PBEsol ΔSCF on r2SCAN+rVV10 geometries gives a Zn atom (in CH3Zn; bonded to C, and to 2 O of the surface) of reacted ZnMe2 (split into CH3Zn (on O) and CH3 (on Al)) on bare α-Al2O3(0001) (coverage 0.73 per nm²) (remark: not checked against measurements; other products may be lower) a core-level Zn 2p3/2 binding-energy shift (relative to Zn bonded to 2 C in gaseous ZnMe2) of -2.25 eV.
ωB97M-V//ωB97X-D3(BJ) gives the gas-phase dissociative electron attachment e⁻ + CF3CF2CH3 → CF3CF2CH2⁻ (much stretched) + H (parent molecule: 1,1,1,2,2-pentafluoropropane) (remark: not checked against measurements) a thermochemical threshold E_th(0 K) of 2.73 eV.
DFT (r2SCAN) gives a Ga atom (bonded to 4 O; 3.95 Å from the defect) at interstitial H (charge -1; as a hydroxyl; nearest metals Ga at 2.4 Å, In at 2.7 Å, In at 2.8 Å, In at 2.8 Å and In at 3.2 Å) in amorphous oxide of In and Ga in the atomic ratio 2:1 (remark: such values missed their lab check; a learned potential made the glass; it may ionize in a larger cell; metals trap two of the electrons, and in HSE06 such forms are almost never as stable as charge +1) a ⁷¹Ga quadrupolar coupling constant C_Q of 14.3 MHz and a η_Q of 0.49.
r2SCAN+rVV10 predicts that the reaction N-H* + HfCl4 → N-HfCl3* + HCl (first ligand exchange) on AlN(10-10) with adsorbed NH2 (one per top Al) and H (one per top N) (0.93 nm² surface cell) (remark: this method missed its lab check on barriers; other bonds change too) has an activation barrier from the adsorbed state of 0.85 eV, a TS energy vs. separated reactants of -1.39 eV, a reverse barrier from an intermediate of 0.53 eV and an overall barrier height, largest energy difference between any state and a later, higher one, counting desorption of 1.79 eV.